Calculations on HfZrN₂ [No. 129] with GGA-PBEsol yield a DOS near E_F (about ±0.4 eV) of 0.304 states/eV per atom.
With GGA-PBE, we obtain for B2 TiRu a bulk elastic modulus of 215 GPa.